DFT results

compound, space group, system, theory, remark, result
Zr2Hf2PtSe10, No. 156, +0.75% uniaxial strain along [11-20], r²SCAN+rVV10, -, volume 24.8 Å³/atom
ZrTi4Se10, No. 164, -, rVV10, -, bulk modulus 38 GPa
CsCl-type CsBr, Pm-3m, -, MS0, -, volume 41.4 Å³/atom
GaAlPSb, No. 10, -, MS0, -, formation energy -0.10 eV/atom
cooperite (platinum monosulfide), -, +1.5% biaxial strain in the (001) plane, PET-OMAD-S (machine-learned potential), without LO-TO splitting, highest zone-center phonon 457 cm-1
LuSe2, No. 59, -1.5% uniaxial strain along [100], PET-OMat-S (machine-learned potential), -, volume 22.0 Å³/atom
PtNi3S6, No. 148, R-3 order with 50% unlike pairs, r²SCAN+rVV10, -, density of states within about 0.4 eV of the Fermi level 0.536 states/eV per atom; energy relative to the R3 order -1.402 meV/atom
Ru2V2CN3, Cmmm, on the lattice of Ti2V2CN3, r2SCAN, -, mean distance to the nearest neighbour 2.074 Å; mean distance from the Ru site to its 6 nearest neighbours 2.097 Å
Fe5Si7, I4mm, -, PBEsol, -, lattice constant a 7.367 Å; lattice constant c 5.464 Å; density 5.328 g/cm³; mean distance to the nearest neighbour 2.277 Å; shortest distance from Fe to its first shell of neighbours 2.172 Å; longest distance from Fe to its first shell of neighbours 2.515 Å
L12 TiPd3, No. 221, +2.4% biaxial strain in the (111) plane, HSE06, without LO-TO splitting, highest zone-center phonon 215 cm-1
CoPt4Zn, No. 123, -, r2SCAN, -, magnetic moment 0.48 μB/atom
La4Ni6Au2SiGe7, No. 121, +2% biaxial strain in the (001) plane, PET-OMAD-S (machine-learned potential), -, volume 17.6 Å³/atom
BaSrMg2In6, No. 21, -3% biaxial strain in the (001) plane, PBEsol, -, calculated band gap 0.00 eV
BaAgCl6, No. 166, -, PET-MAD-S 1.6 (machine-learned potential), -, formation energy -1.23 eV/atom
AgCuIn2, No. 187, on the lattice of PdCuIn2, LDA, -, density of states within about 0.2 eV of the Fermi level 0.309 states/eV per atom; mean Fermi velocity 10.06 10⁵ m/s
TaW2Ga, No. 40, -, SCAN, doubtful: it includes the strain energy of another functional's geometry, formation energy -0.06 eV/atom
TaNb5C6, No. 38, on the lattice of TaNb5N6, r2SCAN, -, density of states within about 0.4 eV of the Fermi level 0.676 states/eV per atom
NdMg2La, No. 225, -, SOGGA, not the ground state, formation energy 0.03 eV/atom
Ta4SiC5, No. 160, -, LDA, -, density of states within about 0.2 eV of the Fermi level 0.569 states/eV per atom
PtVMoS6, No. 8, at 1 GPa, rev-vdW-DF2, -, density of states within about 0.2 eV of the Fermi level 0.334 states/eV per atom
Pd4AuIn, No. 12, +1.6% biaxial strain in the (001) plane, PET-OMAD-S (machine-learned potential), -, volume 15.8 Å³/atom
Ga2AlPAs2, No. 156, -, GFN1-xTB (tight binding), -, volume 22.8 Å³/atom
HfSn2S6, C2/m, -, r²SCAN+D3(BJ), -, volume 22.9 Å³/atom
Cu3VSe2Te2, No. 35, P1 order, MACE-MPA-0 (machine-learned potential), -, energy relative to the Cmm2 order 0.000 meV/atom